{"compound": "CuIBr", "space_group": "P2₁/c, no. 14", "method": "r²SCAN+U+rVV10", "mean Bader charge (Cu) [e]": 0.54, "mean Bader charge (I) [e]": -0.07, "mean Bader charge (Br) [e]": -0.46}
{"compound": "Y₅Rh₃", "space_group": "P4/ncc, no. 130", "method": "r2SCAN", "formation energy [eV per atom]": -0.74}